Calculated properties

Task: estimate the RPBE on rescaled PBEsol geometries result for the densely packed step exposing a triangular microfacet (step B) on the (111) facet of Co in Fm-3m (unreconstructed, one layer high, from the vicinal (775) surface with terraces 13.4 Å wide) (remark: such dipoles came out smaller than the few measured ones).
Answer: step dipole moment per repeat unit (positive when it reduces the work function) 0.204 D